Simulation summary

Formula & Case & Theory & Remark & Result \\
\hline
α-cristobalite SiO2(101) with OSi(CH3)3 and OH surface densities of 2.4 and 2.4 nm⁻², respectively & band of the antisymmetric C-H stretch of CH3 bonded to Si (5 modes per cell) at the reacting site after the step O-H* + HfCl4 → O-HfCl3* + HCl, A_cell = 1.6 nm² & rev-vdW-DF2 & one of several forms of this termination; the product may have lower forms & mean internuclear distance r of the bonds taking part in the stretch 1.101 Å \\
Ru(0001) (clean) & band of the symmetric Ru-O stretch of O bonded to two Ru (one mode per cell) at the reacting site after the step RuO4 → RuO3* + O*, A_cell = 1.0 nm² & r2SCAN+rVV10 & the product may have lower forms & mean internuclear distance r of the bonds taking part in the stretch 1.870 Å; longitudinal Cartesian force constant between the bonded atoms 14.6 eV/Å² \\
hydroxylated monoclinic HfO2(001), with 7.6 bridging OH per nm² & band of the Hf-Cl stretch of Cl bonded to two Hf (one mode per cell) at the reacting site after the step O-H* + HfCl4 → O-HfCl3* + HCl, 1.1 nm² cell & r2SCAN+rVV10 & the product may have lower forms & mean internuclear distance r of the bonds taking part in the stretch 2.425 Å; longitudinal Cartesian force constant between the bonded atoms 8.3 eV/Å² \\
β-Si3N4(0001) with 6.0 NH2 and 6.0 NH per nm² & band of the antisymmetric N-C stretch of CH3 bonded to N (one mode per cell) at the reacting site after the step N-Hf(NH2)(NMe2)2* + NH3 → N-Hf(NH2)2(NMe2)* + HNMe2 (earlier: Hf(NMe2)4 binds at N-H and loses NMe2 as HNMe2, then NH3 replaces the grafted group's NMe2 with NH2, releasing HNMe2), 1.5 nm² cell & PBEsol & another conformer than in r2SCAN+rVV10; the product may have lower forms & mean internuclear distance r of the bonds taking part in the stretch 1.442 Å \\
Rh(111) (clean) & band of the symmetric N-C stretch of CH3 bonded to N (one mode per cell) at the reacting site after the step SiMe3(NMe2) → SiMe3* + NMe2*, A_cell = 1.0 nm² & rev-vdW-DF2 & the product may have lower forms & mean internuclear distance r of the bonds taking part in the stretch 1.472 Å \\
clean Ge(001)-2×1 & band of the Ge-B stretch of BH2 bonded to two Ge (mixed with the skeletal bend at GeH bonded to B and two Ge; the higher in wavenumber of 2 such; one mode per cell) at the reacting site after the step BH3(g) → BH2* + H* (at the two atoms of one dimer (bare Ge and bare Ge)), 2.6 nm² cell & PBEsol & other bonds also changed, which the equation doesn't show; the product may have lower forms & mean internuclear distance r of the bonds taking part in the stretch 1.993 Å \\
2×1-reconstructed (100) face of silicon with one hydrogen atom chemisorbed on every dimer atom & band of the Si-H stretch of SiH bonded to three Si (the higher in wavenumber of 2 such; one mode per cell) at the reacting site after the step Si-H* + Hf(MeCp)2Me(OMe) → Si-Hf(MeCp)2(OMe)* + CH4, A_cell = 1.2 nm² & PBEsol & the product may have lower forms & mean internuclear distance r of the bonds taking part in the stretch 1.501 Å \\
surface-hydroxylated α-Al2O3(0001) with bridge-bonded OH at an areal density of 15.3 nm⁻² & band of the O-H stretch of OH bonded to two Al (the lower in wavenumber of 2 such; one mode per cell) at the reacting site before the step O-H* + Si(nPr)Cl3 → O-Si(nPr)Cl2* + HCl, A_cell = 1.4 nm² & PBEsol & - & mean internuclear distance r of the bonds taking part in the stretch 0.973 Å \\